Cu3NiTeSe3 (#160)
functional: AM05
volume per atom: 20.1 Å^3/atom

Zr3NiIrPdAl3 (#174)
functional: vdW-DF
remark: doubtful: it includes the strain energy of another functional's geometry
ΔE_mix vs. P-62m Zr3Ir2PdAl3 and P-62m Zr3Ni2PdAl3: -5.460 meV per atom

TaSeS (#6)
functional: rev-vdW-DF2
remark: doubtful: the cells may differ in a second way, such as a distortion that only some of them made, so their differences needn't come from the stated change
density of states N(E) averaged over approximately EF ± 0.4 eV: 0.532 states/eV per atom
ΔE_mix vs. R3m TaSe2 and R3m TaS2: -1.636 meV per atom

CsLaCdTe3 (#63), sulfur dopant on a tellurium site (STe) (4-fold site), 1-in-18 replacement
functional: B1WC
calculated largest gap near EF: 2.523 eV
calculated energy separation between the highest filled and lowest empty states: 2.523 eV